ωB97M-V//ωB97X-D3(BJ) gives the gas-phase dissociative electron attachment e⁻ + c-C4H2F4 → C4HF4 (SMILES FC1(F)[C]=CC1(F)F) + H⁻ (parent molecule: 3,3,4,4-tetrafluorocyclobutene) (remark: not checked against measurements) a thermochemical threshold Eth(0 K) of 4.25 eV.
ωB97M-V//ωB97X-D3(BJ) predicts that the gas-phase dissociative ionization e⁻ + c-C5HF7 → C5HF6 (SMILES F[C]1C(F)=CC(F)(F)C1(F)F) + F⁺ + 2 e⁻ (parent molecule: 1,3,3,4,4,5,5-heptafluorocyclopentene) has a thermochemical threshold Eth(0 K) of 21.93 eV.
CCSD(T)//ωB97X-D3(BJ) predicts that dissociative electron capture by gaseous Sn(O)H to give SnO + H⁻ (remark: not checked against measurements) has a thermochemical threshold Eth(0 K) of -0.13 eV.
ωB97M-V//ωB97X-D3(BJ) predicts that the fragmentation of gaseous Si(OH)₄ into Si(OH)₃ and OH⁻ upon electron capture (remark: not checked against measurements) has a thermochemical threshold Eth(0 K) of 4.20 eV.
r2SCAN-D4//ωB97X-D3(BJ) gives electron-attachment-induced NH₃ loss from gas-phase TiCl₄(NH₃) giving TiCl₄⁻ (remark: not checked against measurements) a thermochemical threshold Eth(0 K) of -1.80 eV.
CCSD(T)//ωB97X-D3(BJ) predicts that the gas-phase dissociative ionization e⁻ + AlMe(OAc) → AlMe + OAc⁺ (rearranged) + 2 e⁻ (remark: not checked against measurements) has a thermochemical threshold Eth(0 K) of 11.88 eV.
B2GP-PLYP-D3(BJ)//ωB97X-D3(BJ) predicts that the gas-phase dissociative electron attachment e⁻ + RuCp(allyl) → RuCp + allyl⁻ (remark: not checked against measurements) has a thermochemical threshold Eth(0 K) of 3.63 eV.
PBE0-D3(BJ)//ωB97X-D3(BJ) predicts that the gas-phase dissociative ionization e⁻ + AlH(nBu) → AlH⁺ + nBu + 2 e⁻ (remark: not checked against measurements) has a thermochemical threshold Eth(0 K) of 10.01 eV.
CCSD(T)//ωB97X-D3(BJ) predicts that dissociative electron ionisation of an isolated FSO₃H molecule into HOSFO⁺, atomic oxygen and 2 outgoing electrons (parent molecule: fluorosulfonic acid) (remark: not checked against measurements) has a thermochemical threshold Eth(0 K) of 15.59 eV.
CCSD(T)//ωB97X-D3(BJ) predicts that the gas-phase dissociative electron attachment e⁻ + InMe(SH) → In(SH)⁻ + CH3 (remark: not checked against measurements) has a thermochemical threshold Eth(0 K) of 0.31 eV.
PBE0-D3(BJ)//ωB97X-D3(BJ) predicts that the gas-phase dissociative electron attachment e⁻ + MgCl(OSiMe3) → Mg(OSiMe3)⁻ + Cl (remark: not checked against measurements) has a thermochemical threshold Eth(0 K) of 3.29 eV.
r2SCAN-D4//ωB97X-D3(BJ) predicts that the gas-phase dissociative electron attachment e⁻ + MoCp2Me → MoCpMe⁻ + Cp (remark: not checked against measurements) has a thermochemical threshold Eth(0 K) of 3.56 eV.
PBE0-D3(BJ)//ωB97X-D3(BJ) predicts that the polar dissociation of an isolated SiOF(OH) molecule to SiOF⁺ and OH⁻ by electron impact (remark: not checked against measurements) has a thermochemical threshold Eth(0 K) of 13.79 eV.
CCSD(T)//ωB97X-D3(BJ) gives the gas-phase EI fragmentation pathway VH₃ + e⁻ → VH₂ + H⁺ + 2e⁻ (remark: not checked against measurements) a thermochemical threshold Eth(0 K) of 15.90 eV.
ωB97M-V//ωB97X-D3(BJ) predicts that the gas-phase dissociative electron attachment e⁻ + Pt(MeCp)Me3 → Pt(MeCp)Me2⁻ + CH3 (remark: not checked against measurements) has a thermochemical threshold Eth(0 K) of 0.64 eV.
CCSD(T)//ωB97X-D3(BJ) predicts that dissociative electron attachment to gas-phase MoH₂F yielding MoHF⁻ + H (remark: not checked against measurements) has a thermochemical threshold Eth(0 K) of 1.22 eV.
B2GP-PLYP-D3(BJ)//ωB97X-D3(BJ) gives the gas-phase dissociative electron attachment e⁻ + Mo(CO)(CNMe) → Mo(CO) + CNMe⁻ (as loosely held pieces) (CNMe: methyl isocyanide) (remark: not checked against measurements; a ground state's spin is unsure) a thermochemical threshold Eth(0 K) of 2.30 eV.
CCSD(T)//ωB97X-D3(BJ) gives the gas-phase dissociative electron attachment e⁻ + Ti(OH)4 → Ti(OH)3⁻ + OH (remark: not checked against measurements) a thermochemical threshold Eth(0 K) of 4.27 eV.
B2GP-PLYP-D3(BJ)//ωB97X-D3(BJ) predicts that the gas-phase ion-pair dissociation e⁻ + Ga(GeH₃)Cl₂ → Ga(GeH₃)Cl⁺ (rearranged) + Cl⁻ + e⁻ (remark: not checked against measurements) has a thermochemical threshold Eth(0 K) of 7.03 eV.
ωB97M-V//ωB97X-D3(BJ) predicts that the gas-phase dissociative electron attachment e⁻ + HfF4(NMe3) → HfF4⁻ + NMe3 (remark: not checked against measurements) has a thermochemical threshold Eth(0 K) of 0.87 eV.
CCSD(T)//ωB97X-D3(BJ) gives dissociative electron capture by gaseous SbO₂Cl to give SbO₂ + Cl⁻ (remark: not checked against measurements) a thermochemical threshold Eth(0 K) of -0.84 eV.
PBE0-D3(BJ)//ωB97X-D3(BJ) predicts that the gas-phase dissociative ionization e⁻ + SnMe2 → SnMe + CH3⁺ + 2 e⁻ (remark: not checked against measurements) has a thermochemical threshold Eth(0 K) of 12.29 eV.
ωB97M-V//ωB97X-D3(BJ) predicts that the gas-phase ion-pair formation e⁻ + LaEtCl2 → LaCl2⁺ + C2H5⁻ + e⁻ (remark: not checked against measurements) has a thermochemical threshold Eth(0 K) of 8.91 eV.
PBE0-D3(BJ)//ωB97X-D3(BJ) predicts that the gas-phase dissociative electron attachment e⁻ + Mo(NtBu)F → Mo(NtBu) + F⁻ (remark: not checked against measurements; a ground state's spin is unsure) has a thermochemical threshold Eth(0 K) of 3.16 eV.